Within PBE, a two-dimensional crystal of S5 Se2 Sn4 Te1 (remark: doubtful: it includes the strain energy of another functional's geometry) is found to have a mixing energy relative to isostructural Sn2S3Se and Sn2Te3Se sheets of 12.38 meV/atom.